DFT results

With r²SCAN molecular dynamics, we obtain for the recoil ejection of Br from the surface of Br/Al(111) at a coverage of 1.2 atoms/nm² (outermost Br atom with 1 Br-Al bond to the surface, recoil along the outward surface normal, 0.83 nm² cell, 0 K) (remark: this method missed its lab check on differences between elements' cohesive energies; from the kinematics of one elastic head-on hit from behind, so not a sputtering threshold) a minimum He ion energy to give the threshold recoil of 19.5 eV, a minimum Ne ion energy to give the threshold recoil of 5.51 eV, a minimum Ar ion energy to give the threshold recoil of 3.99 eV, a minimum Kr ion energy to give the threshold recoil of 3.55 eV, a minimum Xe ion energy to give the threshold recoil of 3.77 eV and a minimum electron energy to give the threshold recoil of 116 keV.
With RPBE at r²SCAN's lattice, we obtain for Cl on O's site next to interstitial H in monoclinic ZrO2 [P21/c] (charge -1, at a 3-fold site of O, C1 symmetry, local vibrational mode: the 3rd highest of 3) a harmonic wavenumber (72-site cell, one k-point) of 882 cm-1.
Calculations on an O atom (bonded to 2 In and 1 Ga; 3.68 Å from the defect) at interstitial H (charge -1; as a hydroxyl; nearest metals Zn at 2.4 Å, In at 2.6 Å, In at 2.7 Å, In at 3.0 Å and In at 3.3 Å) in amorphous oxide with a metal composition of In:Ga:Zn = 4:1:1 with HSE06 on r²SCAN geometries (remark: such values missed their lab check; a learned potential made the glass; metals trap two of the electrons, and in HSE06 such forms are almost never as stable as charge +1; includes a lasting rearrangement of the glass) yield a quadrupole coupling C_Q of ¹⁷O of 4.62 MHz.
Calculations on the reaction NH3* + Cl* → NH2* + HCl* on Mo(321) precovered with 7.2 Cl per nm² (1.11 nm² cell) with RPBE//rev-vdW-DF2 (remark: the barrier may be too high, as the path starts above the reactants' lowest state; the layer rearranges into a higher form than its reference, and a lower one may exist; it binds differently on the clean surface) yield an energy of the transition state less that on the clean surface, both relative to the gas of 0.98 eV.